{"formula": "Pb8S3Se5", "sg": "Pmmm", "xc": "r2SCAN", "total-energy difference E − E(ordered Pm) [meV atom⁻¹]": 2.496}